Computed values

CuAu-ordered InGaP2 (-1% uniaxial strain along [001]) was studied in r2SCAN meta-GGA, where its lattice constant a equals 4.015 Å, its lattice constant c equals 5.656 Å, its density equals 4.489 g/cm³, its mean distance to the nearest neighbour equals 2.423 Å, its shortest distance from Ga to its first shell of neighbours equals 2.388 Å and its longest distance from Ga to its first shell of neighbours equals 2.388 Å.